Ba$_4$ORbSb$_3$ in I4/mcm, #140 by HSEsol → theoretical energy band gap 1.6 eV